Calculations on Si on the Hf site (SiHf) in zircon-type HfSiO₄ (total spin moment of 0 μB in the 0 charge state and 1 μB in the -1 charge state) with HISS (remark: such values missed their lab check) yield a structural relaxation energy of the q = 0 state from the atomic positions of the q = -1 state of 2.52 eV, an electron–phonon coupling strength (Huang–Rhys factor) in charge state 0, from the geometry of charge state -1 of 53, an effective mode energy in charge state 0, one-dimensional 0/-1 configuration coordinate of 44 meV, a structural relaxation energy of the q = -1 state from the atomic positions of the q = 0 state of 2.21 eV, an electron–phonon coupling strength (Huang–Rhys factor) in charge state -1, from the geometry of charge state 0 of 86 and an effective mode energy in charge state -1, one-dimensional 0/-1 configuration coordinate of 23 meV. Calculations on Zn2SnO4 (P4122) with Hf on 12.5% of the Zn sites (3.1×10²¹ cm⁻³) (periodic array of neutral dopants, site beside 6 O, at the undoped r2SCAN lattice, site symmetry 1, no spin-orbit coupling) with TASK on r2SCAN geometries (remark: not checked against measurements; another form is close in energy, and other methods may prefer it; one dopant per cell can't show mixed charge states) yield a number of free carriers each dopant contributes to the host bands of 0.00. Calculations on gaseous MnCp(CO)2(NCMe) (name: (acetonitrile)dicarbonyl(cyclopentadienyl)manganese) with ωB97M-V without VV10//ωB97X-D3(BJ) yield a dipole moment μ of 6.15 D. With PBEsol ΔSCF on r2SCAN+rVV10 geometries, we obtain for an F atom (bonded to Ge of the surface) of reacted NF3 (split into F2N (on Ge) and F (on Ge)) on Ge(100)-(2×1) with the dangling bond of every dimer atom saturated by one H (at a coverage of 0.78/nm²) (remark: not checked against measurements; other products may be lower) a F 1s core-level shift (CLS) from the line of F bound to N in gas-phase NF₃ of -5.89 eV. With PBEsol, we obtain for the band of the Zr-O stretch of O bonded to Mo and Zr (one mode per cell) at the reacting site after the step O-H* + MoO2Cl2 → O-MoO2Cl* + HCl on hydroxylated m-ZrO₂(001) surface at a bridging OH coverage of 7.5 nm⁻² (lateral cell size 1.1 nm²) (remark: the product may have lower forms) a mean length of the bonds involved in the stretch of 2.295 angstrom. Calculations on an isolated [100] wire in vacuum, 1.02 nm in diameter, of TiSi (Pnma) (36 atoms per unit cell, composition Ti₁₈Si₁₈) with r2SCAN (remark: magnetic here, unlike the bulk, perhaps spuriously; functionals differ widely on its moments) yield an electronic density of states at the Fermi energy, N(EF) of 0.358 states/(eV atom). Calculations on intragranular diffusion of H in bulk Mo with RPBE+D4 (remark: the same calculation in r2SCAN missed its lab check) yield a diffusion activation energy Q, including any defect formation of 0.15 eV. With optB88-vdW//rev-vdW-DF2, we obtain for HCl adsorbed on Si-terminated NiSi2(111) precovered with 10.4 Si per nm² (1.15 nm² cell) (remark: the same calculation in rev-vdW-DF2 missed its lab check on clean surfaces) an adsorption energy E_ads (negative = bound) of -0.45 eV and a change in adsorption energy relative to the clean surface (positive = weaker binding) of -0.22 eV. With r2SCAN, we obtain for an O vacancy–N complex in the interface region of SiO₂ on Si(001), model no. 3 (in the amorphous SiO₂, 1.8 Å away from interface 1) (remark: one site in one model; includes a wider rearrangement of the stack; its depth differs with its charge; not checked against measurements) an E_bind (isolated N atom reference, EF = E_VBM(Si), > 0 if bound) of 6.80 eV. With PBEsol, we obtain for ZnO (P6₃mc) (wurtzite, [0001] tension at a fixed hydrostatic pressure of 4 GPa, other stress components relaxed, stress and strain relative to the hydrostatic state) a true stress at 15% tensile strain of 28.2 GPa, a true stress at 17.5% tensile strain of 32.5 GPa, a true stress at 20% tensile strain of 34.3 GPa and a true stress at 20.6% tensile strain of 33.8 GPa. With G0W0@ωB97X-D3(BJ)//ωB97X-D3(BJ), we obtain for gaseous WO(OMe)2 (name: dimethoxooxotungsten) (remark: not checked against measurements) a vertical ionization energy from occupied level 7 (counted from the HOMO, degenerate levels as one) of 16.2 eV, a vertical ionization energy from occupied level 8 (counted from the HOMO, degenerate levels as one) of 16.8 eV, a vertical ionization energy from occupied level 9 (counted from the HOMO, degenerate levels as one) of 22.9 eV, a vertical ionization energy from occupied level 10 (counted from the HOMO, degenerate levels as one) of 27.6 eV and a vertical ionization energy from occupied level 11 (counted from the HOMO, degenerate levels as one) of 31.3 eV. Calculations on the etch step F2(g) → F (on a further Si) + F (on the site's neighbour Si and the site's own Si), with the surface's Si-Si (the named bond) parted (the first reaction of F2 near the Si-Si back bond of (*Si)2(*SiF)SiF; biaxially strained by -2%) on Si(100)-(2×1), with one F on each dimer atom (1.14 nm² cell) with transition-state theory on RPBE//r2SCAN+rVV10 (remark: r2SCAN+rVV10 missed its lab check on barriers; another bond may react more easily) yield a log10 of the reaction rate per free site in s⁻¹ from the gas phase at 1 Torr and 25 °C of -0.6, a log10 of the reaction rate per free site in s⁻¹ from the gas phase at 1 Torr and 250 °C of 1.2 and a log10 of the reaction rate per free site in s⁻¹ from the gas phase at 1 Torr and 600 °C of 2.3. With LAK on r2SCAN geometries, we obtain for a Ga atom (bonded to 5 O; 2.62 Å from the defect) at an O vacancy (charge +2; the missing O was bonded to 1 In and 2 Ga; nearest metals Ga at 2.1 Å, In at 2.1 Å, Ga at 2.2 Å, Ga at 2.6 Å and Ga at 3.4 Å) in amorphous InGaO_x (In/Ga = 1/2) (remark: such values missed their lab check; a learned potential made the glass; the sign means little, as η is near 1) a ⁷¹Ga quadrupolar coupling constant C_Q of -5.9 MHz. With r2SCAN+rVV10//rev-vdW-DF2, we obtain for CH₃CH₂OH* → CH₃CH₂O* + H* on Ru(0001) with 0.6 p-cymene molecules per nm² preadsorbed (1.59 nm² cell, cymene: p-cymene) (remark: not checked against measurements) a ΔrE for separately adsorbed species of -0.78 eV. With LAK on r2SCAN geometries, we obtain for an O atom (bonded to 3 Ga; 3.23 Å from the defect) at interstitial H (charge +1; as a hydroxyl; nearest metals Ga at 2.4 Å, Ga at 2.5 Å, In at 2.7 Å, Ga at 2.9 Å and Ga at 3.0 Å) in a-In–Ga–Zn–O with cation ratio In:Ga:Zn = 2:3:1 (remark: such values missed their lab check; a learned potential made the glass) a ¹⁷O NMR quadrupolar coupling parameter C_Q of 5.35 MHz. With HSE06-D3//r2SCAN+rVV10, we obtain for MoCl₅ on the clean rutile SnO₂(110) surface (molecular adsorption, coverage 0.78 nm⁻²) (remark: not checked against measurements; the gap nearly closes, so it's sensitive to the cell and method; depends on the slab's thickness; at best metastable, as a reacted form is lower in r2SCAN+rVV10) an adsorption energy (negative if bound) of -2.37 eV. Calculations on Se_P at the P core of the 30° Shockley partial dislocation in InP (F-43m) (Burgers vector 1/6⟨112⟩, line along ⟨110⟩, glide plane (111), core structure: glide set, with its core atoms paired along the line, one defect per 16.7 Å of line) with r2SCAN (remark: this method missed its lab check in Si; includes the potential of a charged line, which depends on the cell) yield a binding energy to the dislocation (positive = attractive) at a Fermi level 0.49 eV above the VBM of 0.03 eV and a binding energy to the dislocation (positive = attractive) at a Fermi level 0.99 eV above the VBM of 1.03 eV. With PBEsol ΔSCF on r2SCAN+rVV10 geometries, we obtain for a surface Y atom (bonded to 5 O and F, and to Cl of the adsorbate; 1.4 Å below the adsorbate-free surface's top heavy atom; one of 2 alike) beside reacted MoO2Cl2 (split into ClMoO2 (on O and Y) and Cl (on Y)) on Y₂O₃(111) (bixbyite, fluorinated, bridging F at 3.1 nm⁻²) (at a coverage of 0.52/nm²) (remark: its lab check passed, but had no case like this; its calibration, in a metal, may not carry over; other products may be lower; less sure for a transition metal in a compound) an Y 3d5/2 binding energy (referenced to the vacuum level of the adsorbate-free surface, calibrated to one measured line) of 161.45 eV. With HISS, we obtain for a Mg–H defect pair (Mg_{Si}–Hᵢ) in beta-Si₃N₄ (total spin moment of 1 μB in the 0 charge state and 0 μB in the -1 charge state, with a metastable structure in the 0 charge state) a total mass-weighted distortion ΔQ (0/-1) of 1.14 amu^½ Å and a maximum atomic displacement between charge states 0 and -1 of 0.11 angstrom. With rev-vdW-DF2 on r2SCAN+rVV10 geometries, we obtain for one He atom in silicon-rich hydrogenated amorphous silicon nitride (SiN:H) with 13% H (modelled as Si52N56H16) (at one cell's lowest site, centred 2.14 Å from the nearest atom of the undisturbed glass, closest contact He to H 2.16 Å) (remark: not checked against measurements; the glass is a bond-switching model) a gas insertion energy E_ins (w.r.t. the free gas, negative for binding) of 0.06 eV. With LC-ωPBE-D3(BJ)/SMD//B3LYP-D4, we obtain for the Ge wet-etch step modeled by Ge-Ge cleavage of the Ge(GeH₃)(OH)₂-GeH₃ cluster with F⁻(aq) (6 additional explicit water molecules, 1 M etchant, direct pathway without an adduct, not the lowest path found) (remark: this method missed its lab check; ωB97M-V's barriers for Ge and SiGe are far above those from measured etch rates) a ΔG‡(25 °C, largest rise from reactants or any earlier minimum) of 126.6 kJ mol⁻¹. With HSE06, we obtain for a S–Ti defect pair (SO–TiHf) in baddeleyite-type HfO₂ (charge +1, spin 1/2, on the O site with 3 Hf at a mean 2.08 Å, about C1 symmetry, nucleus: O with 3 Hf at 2.07 to 2.13 Å, 3.05 Å from the atom with the most spin) (remark: this charge is never the stable one) a p-projected spin magnetization within the atom's PAW sphere of 0.018 electrons. Calculations on He at a vacancy trap on the Ni sublattice of AlNi (Pm-3m) (He coordination: 8 Al + 6 Ni) with PBEsol on rescaled r2SCAN geometries (remark: not checked against measurements) yield an Eb of interstitial He to the vacancy (no ZPE, Eb > 0 for attraction) of 2.94 eV and a vacancy trap binding energy for the helium interstitial (attraction positive, r2SCAN ZPVE included) of 2.93 eV. With HISS, we obtain for interstitial O near the interface of amorphous Al2O3 on amorphous InGaZnO4 (4.4 Å into the amorphous InGaZnO4 from interface 1, bonded to 2 O at charge +2, bonded to 2 Ga + 1 Zn at charge -2) (remark: one site in one model; includes a wider rearrangement of the stack; the defect moves or rebonds away from this site; not converged with the cell's size; the same calculation in HSE06 missed its lab check) a U_eff = E(q+1) + E(q−1) − 2E(q) at q = -1 of -0.65 eV. Calculations on the reaction Ga* + 3 F* + 2 Hdmae(g) → Ga vacancy + GaF(dmae)2(g) + 2 HF(g) (dmae = 2-dimethylaminoethoxide) at a top Ga atom (originally bonded to 5 F) on GaF₃(01-12) at its fivefold site (lateral cell area of 2.01 nm²) with HSE06-D3(BJ)//r2SCAN+rVV10 (remark: r2SCAN+rVV10 missed its lab check on which materials etch) yield a total reaction energy per atom removed of 2.95 eV. With r2SCAN+rVV10, we obtain for the band of the bend of OH bonded to two Al (the 2nd highest in wavenumber of 3 such; one mode per cell) at the reacting site before the step O-H* + HfBr4 → O-HfBr3* + HBr on hydroxylated α-Al₂O₃(0001) surface with 15.3 bridging OH groups per nm² (lateral cell size 1.4 nm²) (remark: such values missed their lab check in r2SCAN+rVV10; less sure, as it couples to atoms that were held) a band position (harmonic approximation) of 811 cm⁻¹ and a harmonic band position after H → D exchange of 641 cm⁻¹. With r2SCAN-D4/SMD//B3LYP-D4, we obtain for the wet-etch step in which aqueous NH₂O⁻ breaks the Si-H bond of the silicon model cluster Si(SiH₃)₂(OH)-H (3 additional explicit H₂O, etchant at 1 mol L⁻¹, associative reaction path) (remark: this method missed its lab check) a Gibbs free energy of association of the separated reactants into the reactant complex at 25 °C of -23.2 kJ mol⁻¹, a ΔG‡(TS1) vs. separated reactants (Si–O formation + H transfer, 25 °C) of 8.9 kJ mol⁻¹, a ΔG(INT) vs. separated reactants (adduct, 25 °C) of -8.1 kJ mol⁻¹, a ΔG(TS2) vs. separated reactants (Si-H breaks, 2 H transfers, 25 °C) of 23.4 kJ mol⁻¹ and a product-complex free energy at 25 °C, referenced to the free reactants of -88.1 kJ mol⁻¹. Calculations on the protonolysis reaction Si(OCH₃)₄(g) + HBr(g) → SiBr(OCH₃)₃(g) + CH₃OH(g) with r2SCAN-D4//ωB97X-D3(BJ) (remark: the same calculation in ωB97M-V missed its lab check on activation energies) yield an enthalpy barrier at 298 K with respect to the free reactants on the singlet potential energy surface of 63.7 kJ mol⁻¹. With LAK on r2SCAN geometries, we obtain for 4H-SiC (P63mc) with In on 0.781% of the C sites (3.8×10²⁰ cm⁻³) (periodic array of neutral dopants, site beside 4 Si (hexagonal), at the undoped r2SCAN lattice, site symmetry 3m, no spin-orbit coupling) (remark: not checked against measurements; another form is close in energy, and other methods may prefer it) an Ω_cell × rms hole–dopant matrix element Mkk′ for k and k′ 0.31 Å⁻¹ apart at 0.06 eV from the band edge of 76 eV Å³. Calculations on an O atom (bonded to O and 2 Ti of the surface) of adsorbed atomic O on bare anatase TiO2(101) (coverage 0.86 per nm²) with PBEsol ΔSCF on r2SCAN+rVV10 geometries yield an O 1s binding energy (referenced to the vacuum level of the adsorbate-free surface, calibrated to one measured line) of 538.20 eV and a binding energy offset of the oxygen 1s photoemission peak from the substrate's own peak of 2.53 eV. With PBEsol on r2SCAN geometries, we obtain for Co on Ru's site in Ru2Al3 (I4/mmm) (remark: not checked against measurements) a solution energy of Co relative to bulk Co and bulk Ru of 0.41 eV. With PBEsol on HSE06 geometries, we obtain for a Ga–Si defect pair (GaAs–SiAs) in GaAs (charge 0, spin 1/2, about C1 symmetry, nucleus: As with 4 Ga at 2.46 to 2.48 Å, 3.82 Å from the atom with the most spin) (remark: sensitive to the k-mesh) a quadrupole coupling constant e²qQ/h of ⁷⁵As of 22.6 MHz and a Voronoi atomic spin population ρ of 0.032 electrons.